InP with an a-Be0.6Zr0.4O1.4 overlayer
functional: DFT (r2SCAN)
remark: a learned potential made the glass; this method failed its lab check
insulator density: 4.107 g/cm³
insulator's optical permittivity: 3.700

Co-for-Ni substitution at the NiSi/Si interface, NiSi(010) ∥ Si(001), 1.69×10¹⁴/cm²
functional: DFT (r2SCAN)
remark: an idealized interface; this method failed its lab check
electron barrier: 0.52 eV
hole barrier: 0.26 eV

Au(001) bonded to LaScO3(100) (orthorhombic perovskite type)
functional: r2SCAN+rVV10
remark: this method failed a lab check: a work of adhesion's change between two substrates
work of separation: 0.96 J/m²
work of adhesion (at most twice the metal's surface energy): 0.96 J/m²
contact angle: 108 degrees

Co(0001) on ZrO2(001) (tetragonal zirconia structure)
functional: r2SCAN+rVV10
remark: this method failed a lab check: a work of adhesion's change between two substrates
work of separation: 1.36 J/m²
work of adhesion (at most twice the metal's surface energy): 1.36 J/m²
contact angle: 118 degrees
observed: Co on ZrO2: work of adhesion = 0.95 J/m² (liquid metal)